Within PBEsol+DMFT, HfCrAuSi2 [I-4m2] is found to have a largest persistent d-electron local moment in the paramagnet of 2.723 μ_B and a largest unscreened (instantaneous) d-shell local moment of 3.146 μ_B. TiAg8 [I4/mmm] was studied in HSE06, where its calculated bandgap equals 0.00 eV. Within LDA, a film, in (0001) orientation, of Al (aluminium) (~14 Å thick, outermost Al replaced by In) is found to have an E_vac − EF of 4.03 eV. A (1 1 0) slab of PtRu2Ti3 [P4/mmm] (6.6 Å thick film) was studied in r2SCAN+SOC (remark: doubtful: it includes the strain energy of another functional's geometry), where its surface formation energy equals 2.07 J m⁻². In3Se2S2 [Imma] was studied in rMS-RPBEl, where its formation enthalpy equals -0.39 eV atom⁻¹. ordered Zr0.6Ti0.4N [C2/m] was studied in optPBE-vdW, where its DOS near EF (about ±0.4 eV) equals 0.392 states/eV per atom. A (0 1 0) slab of LaN2 [C2/c] (4.1 Å thick film) was studied in r²SCAN, where its DOS near EF (about ±0.2 eV) equals 0.836 states/eV per atom. Within PBEsol, AuGa3Y4 [Cm] is found to have an average distance from Ga to its 2 nearest neighbors of 2.661 angstrom and an average distance from Au to its 2 nearest neighbors of 2.771 angstrom. Within r²SCAN, the (100) surface of NpCuPO [P4/nmm] (3.7 Å film) is found to have a net magnetization of 0.94 Bohr magnetons per atom. A (1 0 0) slab of PuOCl (plutonium oxide chloride) [P4/nmm] (5.9 Å thick film) was studied in MACE-MPA-0 (machine-learned potential), where its surface formation energy equals 0.73 J m⁻². Ca replacing Mg (Ca_{Mg}) (site 1 of 2) in BiMgO3 [R3] (1 out of 8) was studied in LDA (remark: doubtful: it includes the strain energy of another functional's geometry), where its substitution energy equals -1.11 eV. Within HSE06, a (1 1 0) slab of Co4RuZr5 [P4/mmm] (6.7 Å thick film) (remark: doubtful) is found to have an E_vac − EF of 3.99 eV.